Simulation summary

perovskite SrZrO3 with 2 Er for Zr and 1 O vacancy in 8 formula units, lowest arrangement found, stress-free, space group Pm
functional: LDA
remark: not checked against measurements; 4f levels left out
calculated band gap E_g: 2.8 eV

tetragonal (P42/nmc) Hf0.25Zr0.75O2 with Mg on 3.12% of the cation sites and compensating vacancies on 1.56% of the O sites, stress-free, one quasi-random Zr24Hf7MgO63 cell
functional: PBEsol
remark: not checked against measurements
calculated band gap E_g (counting any defect levels): 4.0 eV